* CdZn₄Se₃Te₂ (space group Cm), (001) plane strained biaxially by +1.6%: vdW-DF3-opt2 theoretical smallest valence-to-conduction band gap at the same k-point 0.522 eV
* Sc₂ZrTiCo₄ (space group P4/mmm): DFT-LDA DOS within ~0.2 eV of EF 0.859 states/eV per atom, degree of spin polarisation around EF 2.72 %, maximum local spin moment 0.524 μ_B